First-principles data

PET-OMat-S (machine-learned potential) gives SnAu8 (No. 139) a lowest optical phonon at the zone centre (negative if imaginary) of 34.75 cm⁻¹. PET-OMat-S (machine-learned potential) gives Ca6ZrSe8 (Fm-3m) a lowest optical phonon at the zone centre (negative if imaginary) of 73.99 cm⁻¹. PET-OMat-S (machine-learned potential) gives Cr2MgO5 (No. 63) (remark: doubtful: it relaxed to a cell whose proportions differ from the given one's by over 8%) a lowest optical phonon at the zone centre (negative if imaginary) of 80.85 cm⁻¹. HSE06 predicts that CaMg5As4 (P-3m1) (-4.5% biaxial strain in the (10-10) plane, other dimensions held) has a lowest optical phonon at the zone centre (negative if imaginary) of 76.97 cm⁻¹. PBEsol predicts that InCd2AgS4 (No. 121) (-3% (001) biaxial strain) has a lowest optical phonon at the zone centre (negative if imaginary) of 40.67 cm⁻¹. r2SCAN predicts that RhMo2 (No. 227) has a lowest optical phonon at the zone centre (negative if imaginary) of 73.32 cm⁻¹. PBEsol predicts that Ta5V (P4/mmm) (+3% uniaxial strain along [110]) has a lowest optical phonon at the zone centre (negative if imaginary) of 52.91 cm⁻¹. r2SCAN gives HgSnCs2Cl6 (No. 148) a lowest optical phonon at the zone centre (negative if imaginary) of 16.15 cm⁻¹, a mean electronic relative permittivity of 5.222 and a long-wavelength refractive index (mean over directions) of 2.285. r2SCAN+D3(BJ) gives GeSbSe3 (No. 148) (ε_[1-100] = +0.5%, uniaxial) a lowest optical phonon at the zone centre (negative if imaginary) of 32.79 cm⁻¹. HSE06+D3(BJ) gives Sn2TiSe6 (R-3) a lowest optical phonon at the zone centre (negative if imaginary) of -36.52 cm⁻¹. PBEsol gives Pt7Co (No. 139) a lowest optical phonon at the zone centre (negative if imaginary) of 82.20 cm⁻¹. r2SCAN+D3(BJ) predicts that HfPt2SSe5 (P3m1) (on the lattice of TiPt2SSe5) has a lowest optical phonon at the zone centre (negative if imaginary) of 25.04 cm⁻¹.